First-principles data

r²SCAN run on LaGdPdTe3 (Cmcm, orthorhombic) finished: formation energy per atom = -1.51 eV per atom
r²SCAN+rVV10 run on delafossite AgAlO2 (R-3m, rhombohedral) finished: formation energy per atom = -2.23 eV per atom
PBE run on NaClO4 (I-4, tetragonal) finished: formation energy per atom = -0.53 eV per atom; vs experimental value: NaClO4 (orthorhombic, Cmcm): formation enthalpy -385.7 kJ/mol (298 K)
r²SCAN run on NiAs-type VP, spin-unpolarized finished: formation energy per atom = -0.89 eV per atom; vs experimental value: VP (P63/mmc): formation enthalpy -255.2 kJ/mol (298 K)
r²SCAN run on AgGaSiTe4 (Pc, monoclinic) finished: formation energy per atom = -0.23 eV per atom
r²SCAN run on Pa2O4S (R-3m) finished: formation energy per atom = -3.44 eV per atom
PBE run on Li2Ni5Ga (I4/mmm, tetragonal) finished: formation energy per atom = -0.13 eV per atom
r²SCAN run on Heusler ScCu2Ga (Fm-3m) finished: formation energy per atom = -0.40 eV per atom
r²SCAN+rVV10 run on RbNi3AlO8 (R-3m, rhombohedral) finished: formation energy per atom = -1.59 eV per atom
r²SCAN+rVV10 run on KNa2PS4 (I-42m, tetragonal) finished: formation energy per atom = -1.09 eV per atom
r²SCAN run on BaPt2Pb (P63/mmc, hexagonal) finished: formation energy per atom = -0.57 eV per atom
r²SCAN run on RhAs (Pnma) finished: formation energy per atom = -0.52 eV per atom